## TcW2AsSe5 in Cm, #8
optB86b-vdW results
volume: 20 Å³/atom

## InGeP in Imm2, #44
DFT (r2SCAN) results
volume: 25 Å³/atom